Computed values

Crystal, Space group, System, Functional, Remark, Result
Fe2Si, P-3m1, +1% biaxial strain in the (0001) plane, HSE06 hybrid DFT, -, calculated VBM–CBM gap 0.0 eV
tetragonal KAg2VO4, "I-42m, #121", -, HSE06 hybrid DFT, without LO-TO splitting, ω_max(Γ) 832 cm⁻¹